## (100)-oriented orthorhombic Cu2 O3 Zn1 surface in Pmmn, No. 59, 3.9 Å slab
WC results
computed min. direct gap: 0.199 eV

## orthorhombic lithium sulfide (Li2S) in Pnma, No. 62, (010) facet, 9.4 Å slab
rSCAN results
computed min. direct gap: 3.599 eV

## (10-10)-oriented rhombohedral Hg1 O2 Zn1 surface in R-3m, No. 166, 5.5 Å slab
HSE03 results
computed min. direct gap: 0.908 eV

## (11-20)-oriented rhombohedral As1 Ca1 La1 Se1 surface in R3m, No. 160, 8.6 Å slab
GGA-PBEsol results
computed min. direct gap: 0.999 eV

## KAsF6 in R-3m
HISS results
computed min. direct gap: 9.360 eV

## MgRuO4 in P2/c, (001) surface, 5.0 Å film
HSE06 results
computed min. direct gap: 1.507 eV

## (010)-oriented orthorhombic Cd1 Hg3 Mg1 Te5 surface in Imm2, No. 44, 6.9 Å slab
HSE06 results
computed min. direct gap: 1.554 eV

## KCN in Cc, (010) surface, 10.9 Å film
optB86b-vdW results
computed min. direct gap: 4.754 eV

## tetragonal lithium aluminum hydride (LiAlH4) in I41/a, No. 88, (001) facet, 7.8 Å slab
r²SCAN results
computed min. direct gap: 5.020 eV

## Cs2AgVS4 in Fddd, (010) surface, 13.9 Å film
HSE06 results
computed min. direct gap: 2.127 eV

## InGeBr3 in R-3, (10-11) surface, 12.2 Å film
HSE06 results
computed min. direct gap: 2.617 eV

## orthorhombic La4 S1 Se5 in Immm, No. 71
HSE06 results
computed min. direct gap: 1.462 eV

## (110)-oriented tetragonal Ba1 Ge1 P2 surface in I-42d, No. 122, 10.2 Å slab
HSE06 results
computed min. direct gap: 2.069 eV

## (100)-oriented tetragonal Ag1 F1 Pb1 Se1 surface in P4/nmm, No. 129, 6.1 Å slab
HSE06 results
computed min. direct gap: 1.170 eV

## K2Li2SnTe4 in Fmm2, (110) surface, 8.6 Å film
r²SCAN results
computed min. direct gap: 1.781 eV

## orthorhombic Ag2 Ge1 S1 Se2 in Cmc21, No. 36
HSE06 results
computed min. direct gap: 1.334 eV

## (100)-oriented tetragonal K1 Se2 Tl1 surface in I4/mcm, No. 140, 12.0 Å slab
HSE06 results
computed min. direct gap: 2.222 eV

## (11-20)-oriented trigonal As2 K5 Rb1 surface in P3m1, No. 156, 5.8 Å slab
HSE06 results
computed min. direct gap: 0.377 eV

## MgI2 in R-3m, sheet, 2 layers
r²SCAN+D3(BJ) results
computed min. direct gap: 4.624 eV

## (100)-oriented tetragonal Ga4 P3 Sb1 surface in I-42m, No. 121, 14.0 Å slab
GGA-PBEsol results
computed min. direct gap: 0.368 eV

## In2ZrI6 in R-3
HSE06 results
remark: doubtful: the run may have ended in a false, metastable or unconverged electronic or spin state
computed min. direct gap: 2.031 eV

## monoclinic Ag1 Sc1 Sr1 Te3 in P21/m, No. 11
HSE06 results
computed min. direct gap: 1.122 eV

## (001)-oriented monoclinic Bi1 F1 O3 S1 surface in P21/m, No. 11, 12.9 Å slab
HSEsol+SOC results
computed min. direct gap: 2.984 eV

## monoclinic iridium diphosphide (IrP2) in P21/c, No. 14
HISS results
computed min. direct gap: 2.451 eV

## (11-20)-oriented trigonal Hg3 S2 Se1 surface in P3m1, No. 156, 8.4 Å slab
r²SCAN+D4 results
remark: doubtful: the cells may differ in a second way, such as a distortion that only some of them made, so their differences needn't come from the stated change
computed min. direct gap: 0.934 eV

## Mg2CdZn2Se5 in Imm2, (100) surface, 6.2 Å film
HISS results
computed min. direct gap: 3.418 eV

## trigonal Pt1 S1 Se1 in P-3m1, No. 164, freestanding sheet, 2-layer
rev-vdW-DF2 results
computed min. direct gap: 1.019 eV

## In2GaP2Sb in Imm2
r²SCAN results
computed min. direct gap: 0.724 eV

## (101)-oriented tetragonal Ge1 Te4 Zn2 surface in I-42m, No. 121, 21.3 Å slab
HSE06 results
computed min. direct gap: 1.741 eV

## (110)-oriented cadmium silicon phosphide chalcopyrite surface, 6.0 Å slab
HISS+SOC results
computed min. direct gap: 1.469 eV
measured: bulk CdSiP2 (chalcopyrite, I-42d): smallest direct gap = 2.65 eV (293 K, thermoreflectance)

## tetragonal Ga2 In3 Sb5 in I-4m2, No. 119
HSE06 results
computed min. direct gap: 0.324 eV

## rhombohedral calcium zirconate (CaZrO3) in R-3, No. 148, (0001) facet, 10.1 Å slab
r²SCAN results
computed min. direct gap: 4.189 eV